Computed values

Calculations on an O atom (bonded to 1 In, 1 Ga and 1 Zn; 2.62 Å from the defect) at interstitial H (charge -1; as H on metal; nearest metals In at 1.8 Å, Ga at 2.5 Å, Zn at 2.7 Å, In at 3.0 Å and Ga at 3.1 Å) in amorphous 3:2:1 indium-gallium-zinc oxide with DFT-r2SCAN (remark: such values missed their lab check; a learned potential made the glass; usually not the lowest form at this charge) yield an electric quadrupole coupling constant C_Q of the O-17 nucleus of 5.20 MHz and a ηQ of 0.62.
With HSE06 on r2SCAN geometries, we obtain for an O atom (bonded to 2 Ga and 1 Zn; 2.69 Å from the defect) at an O vacancy with one H 2.2 Å away (charge -1; as H on metal; the missing O was bonded to 2 Ga and 1 Zn; the metals nearest to the vacant site are Ga at 1.4 Å, Ga at 1.6 Å, Zn at 2.4 Å, Ga at 2.7 Å and Zn at 3.1 Å) in amorphous Ga-Zn oxide (Ga:Zn = 5:1) (remark: such values missed their lab check; a learned potential made the glass; metals trap two of the electrons) an electric quadrupole coupling constant C_Q of the O-17 nucleus of 5.69 MHz.
Calculations on an O atom (bonded to 2 Ga and 2 Zn; 3.12 Å from the defect) at an O vacancy holding two H (charge 0; as two H on metals; the missing O was bonded to 1 Ga and 2 Zn; nearest metals Ga at 1.8 Å, Zn at 2.0 Å, Zn at 2.1 Å, Zn at 2.8 Å and Zn at 3.7 Å) in a-Ga-Zn-O (cation ratio Ga:Zn = 1:1) with HSE06 on r2SCAN geometries (remark: such values missed their lab check; a learned potential made the glass) yield an electric quadrupole coupling constant C_Q of the O-17 nucleus of -2.52 MHz.
Calculations on an O atom (bonded to 3 Ga; 3.32 Å from the defect) at an O vacancy (charge +2; the missing O was bonded to 3 Ga; nearest metals Ga at 1.9 Å, Ga at 2.1 Å, Ga at 2.4 Å, Ga at 3.5 Å and Ga at 3.5 Å) in glassy Ga2O3 with LAK on r2SCAN geometries (remark: such values missed their lab check; a learned potential made the glass) yield an electric quadrupole coupling constant C_Q of the O-17 nucleus of 4.90 MHz.
Calculations on an O atom (bonded to 3 In and 1 Ga; 3.23 Å from the defect) at an O vacancy holding one H (charge +1; as H on metal; the missing O was bonded to 2 In and 2 Ga; nearest metals Ga at 1.8 Å, In at 2.2 Å, Ga at 2.3 Å, In at 2.4 Å and Ga at 3.4 Å) in a-In-Ga-O (cation ratio In:Ga = 2:1) with HSE06 on r2SCAN geometries (remark: such values missed their lab check; a learned potential made the glass; the structure isn't a minimum in HSE06) yield an electric quadrupole coupling constant C_Q of the O-17 nucleus of -3.01 MHz.
Calculations on an O atom (of a hydroxyl; neighbours Zn at 2.01 Å (which has 4 O), Zn at 2.06 Å (4 O), Zn at 2.10 Å (4 O); H at 0.968 Å; 0.97 Å from the defect) at interstitial H (charge +1; as a hydroxyl; nearest metals Zn at 2.6 Å, Zn at 2.6 Å, Zn at 2.7 Å, Zn at 3.1 Å and Ga at 3.4 Å) in a-Ga-Zn-O (cation ratio Ga:Zn = 1:5) with LAK on r2SCAN geometries (remark: such values missed their lab check; a learned potential made the glass; includes a lasting rearrangement of the glass) yield an electric quadrupole coupling constant C_Q of the O-17 nucleus of -6.52 MHz and a ηQ of 0.27.
With HSE06 on r2SCAN geometries, we obtain for an O atom (bonded to 1 In, 1 Ga and 1 Zn; 2.93 Å from the defect) at an O vacancy (charge 0; the missing O was bonded to 2 Ga and 1 Zn; nearest metals Ga at 1.5 Å, Ga at 1.6 Å, Zn at 2.4 Å, Ga at 3.3 Å and Zn at 3.5 Å) in amorphous In-Ga-Zn oxide (In:Ga:Zn = 1:3:6) (remark: such values missed their lab check; a learned potential made the glass) an electric quadrupole coupling constant C_Q of the O-17 nucleus of 4.97 MHz.
With LAK on r2SCAN geometries, we obtain for an O atom (bonded to 1 In and 3 Zn; 3.24 Å from the defect) at interstitial H (charge -1; as H on metal; nearest metals Zn at 1.8 Å, In at 2.0 Å, Zn at 2.8 Å, Zn at 3.0 Å and In at 3.0 Å) in a-In-Zn-O (cation ratio In:Zn = 1:2) (remark: such values missed their lab check; a learned potential made the glass; usually not the lowest form at this charge) an electric quadrupole coupling constant C_Q of the O-17 nucleus of -1.70 MHz.